Simulation summary

Q: What does DFT (PBEsol) give for PbZnSeTe (Fmmm, no. 69)?
A: The D(E) averaged from about 0.2 eV below to about 0.2 eV above E_F is 0.334 states/eV per atom.

Task: estimate the PW91 result for HfTi2CN2 (P3m1, no. 156).
Answer: D(E) averaged from about 0.2 eV below to about 0.2 eV above E_F 0.366 states/eV per atom

Q: What does revTPSS give for AgLiTa2S6 (Cmmm, no. 65) (under 4.5 GPa)?
A: The D(E) averaged from about 0.2 eV below to about 0.2 eV above E_F is 0.193 states/eV per atom.

Q: What does DFT (r2SCAN) give for ZrNiSi2 (Pmn21)?
A: The D(E) averaged from about 0.2 eV below to about 0.2 eV above E_F is 0.256 states/eV per atom.